{"formula": "MgZnS2", "sg": "P-4m2", "xc": "a photodiode's simulation (drift-diffusion, with HSE06's gap and AMSET on r²SCAN's bands)", "bandwidth × quantum efficiency [GHz]": 0.00, "photodiode quantum efficiency (QE) at 355 nm [%]": 0.00}